Computed values

We ran HSEsol on a neutral Sn-on-Ge antisite (site 5 of 6) in SnSi5Ge6 in Cm (36-atom cell) and found that its theoretical largest gap near E_F is 0.998 eV and its theoretical energy separation between the highest filled and lowest empty states is 0.998 eV.

We ran BLYP on YAl2N3 in No. 164 (remark: doubtful: it includes the strain energy of another functional's geometry) and found that its E_f is -1.18 eV per atom.

Experiment gives BaO (Fm-3m) an electron affinity of 1 eV (single crystal, approximate value, optical). We ran DFT (PBEsol) on B1 baria(110) surface (d_slab = 11.9 Å) and found that its electron affinity (EA) is 1.07 eV.

We ran DFT (LDA) on TiNbO4(100) surface in No. 113 (d_slab = 9.4 Å) and found that its E_vac − E_VBM is 4.87 eV.

When TiGe2O6 in No. 5 is calculated with DFT (PBE), the ρ_calc is 3.313 g/cm3, the mean NN distance is 1.766 Å, the a-axis length is 9.659 Å, the unit cell dimension b is 5.109 Å, the c is 5.876 Å and the conventional unit-cell parameter β is 91.53 °.

We ran DFT (PBE) on the (11-20) surface of CuInSSe in R3m (8.0 Å film) and found that its surface formation energy is 0.27 J/m².

We ran DFT (LDA) on sphalerite-type cadmium(II) telluride(110) surface (d_slab = 9.1 Å) and found that its surface formation energy is 0.34 J/m².

When the neutral Zn vacancy (site 2 of 5) in ordered ZnS0.2Se0.6Te0.2 in No. 44 (relative to the pure elements, supercell of 30 atoms) is calculated with PBE+D3(BJ) (remark: doubtful: it includes the strain energy of another functional's geometry), the energy of formation is 2.23 eV.